At the r2SCAN on r2SCAN+rVV10 geometries level, a Sb atom (in C6H18BiClSbSi2; bonded to 2 Si and Bi) of the adsorbed product of the step O-BiCl2* + Sb(SiMe3)3 → O-BiCl(Sb(SiMe3)2)* + SiMe3Cl (earlier: BiCl3 binds at O-H and loses Cl as HCl) on (101)-oriented α-cristobalite SiO₂ with a single-silanol surface concentration of 4.9 × 10¹⁴ cm⁻² (θ = 0.61 nm⁻²) (remark: the product may have lower forms; less sure, as electrons probably drifted into a level that the hole pulls down) shows a Bader charge of Sb with the core hole (hole charge included) of -0.68 e and an increase in the adsorbate's Bader electron population with the core hole (an overestimate of the charge transfer) of 0.14.